DFT results

With HSE06, we obtain for Cr on Al's site in zinc-blende AlAs in F-43m (in its lowest form at each charge) (remark: not checked against measurements) a change in formation energy at a hydrostatic volume change of -1.5% (charge -1, Fermi level at the valence band top) of 34 meV, a change in formation energy at a hydrostatic volume change of +1.5% (charge -1, Fermi level at the valence band top) of -36 meV, a change in formation energy at -2% biaxial strain in the (001) plane in the most favourable orientation (charge -1, Fermi level at the valence band top) of -95 meV, a change in formation energy at +2% biaxial strain in the (001) plane in the most favourable orientation (charge -1, Fermi level at the valence band top) of -292 meV, a change in formation energy at -1% strain under uniaxial stress along [110] in the most favourable orientation (charge -1, Fermi level at the valence band top) of -69 meV and a change in formation energy at +1% strain under uniaxial stress along [110] in the most favourable orientation (charge -1, Fermi level at the valence band top) of -71 meV.

Calculations on the vacancy-Sc pair (VAl–ScAl) in wurtzite aluminium nitride in No. 186 (charge -1, spin 1, about Cs symmetry, nucleus: Sc with 5 N at 1.96 to 2.73 Å, part of the defect, 4.32 Å from the atom with the most spin) with r2SCAN on HSE06 geometries (remark: transition-metal guests' couplings missed their lab check) yield an isotropic ⁴⁵Sc hyperfine coupling a of -1.92 MHz and an axial ⁴⁵Sc hyperfine coupling b (A∥ = a + 2b) of 0.99 MHz.